Computed values

formula & space group & case & theory & formation energy [eV] \\
\hline
intermetallic SrPd$_{4}$Ag & F$\bar{4}$3m & neutral V$_{Ag}$ defect, 24-atom cell, from the pure elements & DFT-r2SCAN & 0.72 \\